GGA-PBEsol run on GeHfO₈Si₂ (I-4m2, tetragonal), -3% equibiaxial strain in (001), other strain components zero (remark: doubtful) finished: ΔE vs. the undeformed cell = 30.90 meV per atom
MACE-MPA-0 (machine-learned potential) run on hafnium trisulfide (HfS₃), isolated sheet finished: lowest Γ-point phonon frequency excluding acoustic modes (imaginary reported as negative) = 55.44 cm^-1
GGA-PBEsol run on α-tungsten, under biaxial strain of -0.5% in the (110) plane finished: D_calc = 19.54 g/cm^3, nearest-neighbor distance averaged over all atoms = 2.719 Å, minimum first-shell distance around W = 2.719 Å, longest W bond length in the first coordination shell = 2.736 Å, ε⊥ (normal to the (110) plane) = 0.453 %; vs measured: unstrained W (Im-3m): density = 19.3 g/cm³ (bulk)
PET-OMAD-S+D3(BJ) (machine-learned potential) run on Sr2Br3I (P-6m2), +0.75% biaxial strain in the (10-10) plane finished: average volume per atom = 46 Å3/atom
GGA-PBEsol run on CoCuNi (I4mm, tetragonal) finished: unscreened plasma frequency along c = 5.848 eV, orientation-averaged ρλ product = 6.768 10⁻¹⁶ Ω m², bulk resistivity × MFP, basal plane = 6.267 10⁻¹⁶ Ω m², c-axis resistivity–mean free path product = 8.053 10⁻¹⁶ Ω m²
LAK run on cubic potassium niobate, under biaxial strain of +1.5% in the (001) plane finished: ΔE vs. the undeformed cell = 7.224 meV per atom, mean in-plane stress (negative in compression) = 6.176 GPa
HSE06@PBE run on Al₂LaLuO₆ (P-3m1, trigonal), under biaxial strain of +1.5% in the (11-20) plane finished: computed minimum direct band gap = 5.428 eV
r²SCAN run on Al₂AsSb (Cm, monoclinic), ordered, space group Cm, 44% unlike pairs finished: computed band-gap energy = 1.0 eV
r²SCAN run on Na₂NbO₆Ta (Pmm2, orthorhombic), external pressure of 12 GPa finished: average volume per atom = 12 Å3/atom
GGA-PBE run on hcp lutetium (remark: without LO-TO splitting) finished: highest phonon wavenumber at q = 0 (without LO–TO splitting) = 120 cm^-1
GGA-PBEsol run on MgHg3O4 (Pm) finished: a-axis length = 5.852 Å, cell length b = 3.501 Å, c = 6.239 Å, D_calc = 8.963 g/cm^3, nearest-neighbor distance averaged over all atoms = 2.114 Å, β angle of the conventional unit cell = 90.36 °
GGA-PBEsol run on Al₂FeMn (P4/mmm, tetragonal), uniaxial ε_[100] = -1.5%, ε⊥ = 0 finished: nearest-neighbor distance averaged over all atoms = 2.466 Å, minimum first-shell distance around Mn = 2.557 Å, longest Mn bond length in the first coordination shell = 2.965 Å